| compound | symmetry | case | theory | calculated largest gap near EF [eV] | calculated ε(lowest unoccupied) − ε(highest occupied) [eV] | experiment |
|---|---|---|---|---|---|---|
| zinc indium selenide | #82 | with +0.75% equibiaxial strain applied parallel to (001) | HSE06@PBE | 1.804 | 1.804 | unstrained ZnIn2Se4 (defect chalcopyrite, I-4): band gap 1.82 eV (photoelectric) |
| Cd3SSe2 | #8 | - | HSE06 | 1.772 | 1.772 | - |